DFT results

Q: What does RPBE give for P at the (310)[001] Σ5 STGB of bcc W (1.26 solutes per nm² of boundary) (remark: the same calculation in r2SCAN missed its lab check)?
A: The impurity segregation energy at its preferred segregation site, relative to its preferred site in bulk tungsten (negative if bound) is -2.57 eV.